P42/nmc-phase ZrO2 with 1.56% O-site vacancies left uncompensated (in-plane lattice fixed to that of the (111)-oriented polar phase under +2% biaxial strain, own lowest-energy orientation, Zr32O63 supercell) was studied in DFT-LDA (remark: the same calculation in r2SCAN+rVV10 missed its lab check), where its energy relative to the polar Pca21 film equals 8.9 meV per formula unit.
interstitial O near the a-HfO2/a-InGa3Zn2O8 interface (3.1 Å from interface 1 in a-HfO2, coordinated by 1 Hf and 2 O in the +2 charge state and by 4 Hf in the -2 charge state) was studied in HSE (remark: one site in one model; includes a wider rearrangement of the stack; the defect moves or rebonds away from this site; not converged with the cell's size; its depth differs with its charge; this method missed its lab check), where its transition level above valence band of amorphous InGa3Zn2O8 (0/-2) equals 2.14 eV, its transition level below conduction band of amorphous InGa3Zn2O8 (0/-2) equals 0.72 eV, its transition level above valence band of amorphous HfO2 (0/-2) equals 1.61 eV and its transition level below conduction band of amorphous HfO2 (0/-2) equals 3.94 eV.
Interstitial Al in cubic La2O3 [Ia-3] (with the pure elements as reservoirs) was studied in HSE (remark: a lower state may be missing; not checked against measurements), where its formation energy with Fermi level in mid gap equals -2.51 eV, its most stable charge with Fermi level in mid gap equals 3 e and its formation energy with Fermi level at valence band top (charge +3) equals -9.93 eV.
Pd migration by the vacancy mechanism in TaSi2 [P6222] (on Si's site, paired with a vacancy of Si, rich limits set by the pure elements or spontaneous vacancies, ignoring other compounds) was studied in optB86b-vdW on r2SCAN geometries (remark: the same calculation in r2SCAN missed its lab check; diffusion in real samples may be far faster), where its activation energy of diffusion with equilibrium vacancies (Ta-rich) equals 2.02 eV and its activation energy of diffusion with equilibrium vacancies (Si-rich) equals 2.70 eV.
An O atom (of a hydroxyl; neighbours Zn at 2.05 Å (which has 5 O), In at 2.26 Å (6 O), In at 2.27 Å (6 O); H at 0.968 Å; 0.97 Å from the defect) at interstitial H (charge +1; as a hydroxyl; nearest metals Zn at 2.5 Å, In at 2.7 Å, In at 2.8 Å, In at 2.8 Å and In at 3.4 Å) in amorphous In-Ga-Zn oxide (In:Ga:Zn = 10:1:1) was studied in LAK on r2SCAN geometries (remark: such values missed their lab check; a learned potential made the glass), where its quadrupole coupling C_Q of ¹⁷O equals -7.07 MHz and its field-gradient asymmetry η equals 0.21.
Within PBEsol on HSE06 geometries, a Ga_i-Mg_Ga pair in β-gallium sesquioxide (charge +1, spin 1/2, on the Ga site with 6 O at a mean 2.00 Å, about C1 symmetry, nucleus: Mg with 6 O at 2.01 to 2.17 Å, part of the defect, 3.22 Å from the atom with the most spin) (remark: this charge is never the stable one; the isotropic part lacks core polarization) is found to have an isotropic ²⁵Mg hyperfine coupling a of -0.41 MHz and an axial ²⁵Mg hyperfine coupling b (A∥ = a + 2b) of -0.08 MHz.
Within r²SCAN, the Mg_Sn defect in rutile tin(IV) oxide (N↑ − N↓ equivalent to 3 μB at q = +1 and 2 μB at q = 0) (remark: the same atoms are lower as another defect; the spin is unsure; one charge would lose its carrier to a band) is found to have a mass-weighted displacement ΔQ between the charge states (+1/0) of 2.69 amu^½ Å and a largest displacement of an atom between the charge states (+1/0) of 0.14 Å.
Within LAK on r2SCAN geometries, an O atom (bonded to 2 Ga and 1 Zn; to 3 Ga without the defect; 3.86 Å from the defect) at interstitial H (charge -1; as a hydroxyl; nearest metals Ga at 2.3 Å, Zn at 2.5 Å, Ga at 2.7 Å, Zn at 2.8 Å and Ga at 2.9 Å) in non-crystalline Ga-Zn oxide of metal composition Ga:Zn = 2:1 (remark: such values missed their lab check; a learned potential made the glass; metals trap two of the electrons) is found to have a quadrupole coupling C_Q of ¹⁷O of 5.39 MHz.